First-principles data

r2SCAN predicts that Ta$_{0.71}$Ni$_{0.18}$Ti$_{0.11}$ metallic glass (remark: a learned potential made the glass; not converged) has a thermoelectric power at 300 K of 3.5 uV/K.

r2SCAN predicts that amorphous Zr50Pt35P15 (remark: a learned potential made the glass; not converged) has a thermoelectric power at 300 K of 1.8 uV/K.